Calculated properties

When the initially clean (010) facet of α-phase MoO₃ with HCl adsorbed to a surface density of 1.5 × 10¹⁴ molecules/cm² (lateral cell area of 1.29 nm²) is calculated with r2SCAN+rVV10 (remark: the slab may be too thin), the VBM of the upper half of the slab vs. vacuum is -8.35 eV and the lowest unoccupied state in the upper half of the slab, referenced to the vacuum level is -6.57 eV.

When H-saturated Ge(110) (one H bonded to each top Ge atom) after 4.4 HF per nm² have been adsorbed (lateral cell area of 1.36 nm²) is calculated with HSE06//r2SCAN+rVV10 (remark: a rebuilt layer, which a real surface needn't reach; r2SCAN+rVV10 missed its lab check on level shifts), the VBM of the upper half of the slab vs. vacuum is -5.21 eV and the lowest unoccupied state in the upper half of the slab, referenced to the vacuum level is -3.62 eV.

We ran r2SCAN+rVV10 on initially bare rutile GeO2(110), after replacing 2.8 O per nm² by 2 Br each (1.07 nm² cell) (remark: sensitive to the slab's thickness) and found that its VBM of the upper half of the slab vs. vacuum is -7.07 eV and its lowest unoccupied state in the upper half of the slab, referenced to the vacuum level is -5.00 eV.

When the β-Si₃N₄(101̄0) surface bearing 4.5 NH₂ and 4.5 NH per nm², with 1.5 HCl per nm² adsorbed (lateral cell area of 1.32 nm²) is calculated with r2SCAN+rVV10, the VBM of the upper half of the slab vs. vacuum is -5.37 eV and the lowest unoccupied state in the upper half of the slab, referenced to the vacuum level is -1.39 eV.